According to r2SCAN, the Si_Mo-H_i pair in molybdenum [Im-3m, cubic] (separated by 3.62 Å, 1 host atom adjacent to both, 4 Mo around H, 108-site supercell) has a minimum H-Mo distance of 1.83 angstrom.